Compound & Symmetry & Case & Method & Calculated band gap [eV] \\
\hline
C$_{20}$H$_{8}$Cl$_{4}$N$_{2}$ & P2$_{1}$/c & at 2 gigapascals & HLE16 & 0.54 \\
AgAuNiSb & P3m1 & - & HISS+SOC & 0.00 \\
Np$_{2}$Se$_{5}$ & P4$_{2}$/nmc & - & PBEsol & 0.00 \\
monoclinic CoFeY$_{2}$Ge$_{4}$ & C2 & biaxial ε$_{∥}$ = +1.5%, (001) plane & HSE06 & 0.00 \\
In3Te4 & R-3m & +1.6% uniaxial strain along [1-100] & HSE06+D3(BJ) & 0.00 \\
Ba$_{3}$Ti$_{2}$O$_{7}$ & Imm2 & -2% (010) biaxial strain & LDA+U & 2.32 \\
Ca4HgTe4S & Immm & - & PBEsol & 0.22 \\
Ti8CoIr & P21/m & +0.75% shear strain between [001] and [100] & PBEsol & 0.00 \\